Computed values

## cubic ScTe (scandium monotelluride) (Fm-3m, no. 225)
r²SCAN+rVV10 results
net magnetization: 0.00 μ_B/atom

## monoclinic CaAl2O4 (monocalcium aluminate) (P2_1/m, no. 11)
B3LYP results
net magnetization: 0.00 μ_B/atom

## MnCoGa (P4/mmm)
r2SCAN results
net magnetization: 0.39 μ_B/atom

## CuP2O6 (C2/c)
r2SCAN results
remark: the magnetic order is undecided
net magnetization: 0.00 μ_B/atom

## monoclinic Sc4SeS5 (Cm, no. 8)
r2SCAN results
net magnetization: 0.00 μ_B/atom

## tetragonal Al3Co4Ti (I4/mmm, no. 139)
r2SCAN results
net magnetization: 0.00 μ_B/atom

## rhombohedral GaZnLuO4 (R3m, no. 160)
r2SCAN results
net magnetization: 0.00 μ_B/atom

## laurionite (lead hydroxychloride)
r2SCAN results
net magnetization: 0.00 μ_B/atom

## ZrSnO4 (P2/c)
PBEsol results
net magnetization: 0.00 μ_B/atom

## monoclinic Fe7Mn6 (C2/m, no. 12)
r2SCAN results
net magnetization: 1.67 μ_B/atom

## tetragonal Ti4Sr3BaO12 (P4/mmm, no. 123)
r2SCAN results
net magnetization: 0.00 μ_B/atom

## Zr4Os2In5 (P2/m)
r2SCAN results
net magnetization: 0.00 μ_B/atom

## cubic Ni4CuS8 (F-43m, no. 216)
r2SCAN results
remark: the magnetic order is undecided
net magnetization: 0.04 μ_B/atom

## orthorhombic AuZnCsSe2 (Cmme, no. 67)
r2SCAN results
net magnetization: 0.00 μ_B/atom

## Sr2Rh12Sn7 (P-6)
PBEsol results
net magnetization: 0.00 μ_B/atom

## orthorhombic SnGd2Se5 (Pbam, no. 55)
r²SCAN+rVV10 results
remark: the magnetic order is undecided
net magnetization: 0.00 μ_B/atom